With PBEsol, we obtain for CdPbSeTe (P4/nmm) (at 1 GPa) (remark: doubtful) a reflectance at 589 nm of 59.68 %, a refractive index at 589 nm of 5.194 and a 589 nm extinction coefficient of 3.628.
With LDA, we obtain for the calcium iridium zinc carbide Ca<sub>2</sub>IrZnC (No. 123) (P = 10 GPa) a density of states within about 0.2 eV of the Fermi energy of 0.442 states/eV per atom.
With RPA@r2SCAN, we obtain for ordered TiSSe<sub>0.5</sub>Te<sub>0.5</sub> (No. 6) a formation energy per atom of -1.10 eV/atom.
Calculations on intermetallic Mg<sub>3</sub>Co<sub>4</sub>Ga (No. 123) with PBEsol yield a C<sub>13</sub> of 91.14 GPa, a C<sub>33</sub> of 140.2 GPa, a C<sub>44</sub> of 101.0 GPa, a highest spin moment of any atom of 0.769 μ_B, a Poisson's ratio (Hill) of 0.266 and a polycrystalline longitudinal elastic wave velocity v<sub>l</sub> of 5.740 km s⁻¹.